Computed values

When the orthorhombic In2Pt5(110) surface (Cccm) (11.9 Å thin film) is calculated with r2SCAN, the average distance from each atom to its closest neighbor is 2.724 Å, the slab thickness between the outermost nuclei is 10.63 Å and the shortest interatomic distance is 2.690 Å.
When the tetragonal As2SeSiY4(100) surface (I-4m2) (8.6 Å thin film) is calculated with r2SCAN, the average distance from each atom to its closest neighbor is 2.854 Å, the slab thickness between the outermost nuclei is 5.989 Å and the shortest interatomic distance is 2.784 Å.
We ran PBEsol on the cubic CoGaMnNb(110) surface (F-43m) (4.2 Å thin film) and found that its average distance from each atom to its closest neighbor is 2.391 Å, its slab thickness between the outermost nuclei is 2.411 Å and its shortest interatomic distance is 2.345 Å.
When the (100) surface of TlHfS2F (P21/m) (15.0 Å film) is calculated with HSE06, the average distance from each atom to its closest neighbor is 2.390 Å, the slab thickness between the outermost nuclei is 14.14 Å and the shortest interatomic distance is 1.893 Å.
We ran HSE06 on the (110) surface of Zn3S2Se (Cmc21) (3.8 Å film) and found that its average distance from each atom to its closest neighbor is 2.277 Å, its slab thickness between the outermost nuclei is 3.400 Å and its shortest interatomic distance is 2.255 Å.
When the (010) surface of Cu2Ni3Sn2 (Cm) (3.9 Å film) is calculated with r2SCAN, the average distance from each atom to its closest neighbor is 2.387 Å, the slab thickness between the outermost nuclei is 2.574 Å and the shortest interatomic distance is 2.314 Å.
When the 15R-SZn(11-20) surface (R3m) (5.7 Å thin film) is calculated with r2SCAN, the average distance from each atom to its closest neighbor is 2.271 Å, the slab thickness between the outermost nuclei is 4.065 Å and the shortest interatomic distance is 2.239 Å.
When the rhombohedral BaPdZn2(11-20) surface (R3m) (4.4 Å thin film) is calculated with r2SCAN, the average distance from each atom to its closest neighbor is 2.671 Å, the slab thickness between the outermost nuclei is 2.841 Å and the shortest interatomic distance is 2.457 Å.